Simulation summary

According to transition-state theory on r2SCAN+rVV10 (no better than guessing on published processes), the initial uptake of MoO2Cl2 after the inhibitor CF3COOH (100 Pa; a full layer wherever it stays) on bare Mo(110) versus amorphous Si3N4 with 4.3 NH2 and 4.3 NH per nm² (precursor at 10 Pa) (remark: this method missed its lab check on sticking probabilities; first steps on ideal surfaces, not a film's selectivity; one patch of a glass that a learned potential made; the limits are for a further step that takes 1 s or no time; the slab has a lower form; this approach missed its lab check on selectivity; uptake on Mo(110) is rough; uptake on Si3N4 may be too high) has a lower bound on log10 of the ratio of uptake rates, Mo(110) to Si3N4, at 250 °C of 6.9, a lower bound on log10 of the ratio of uptake rates, Mo(110) to Si3N4, at 400 °C of 2.3, an upper limit of log10(R_Mo(110)/R_Si3N4) for uptake at 250 °C of 9.9 and an upper limit of log10(R_Mo(110)/R_Si3N4) for uptake at 400 °C of 8.7.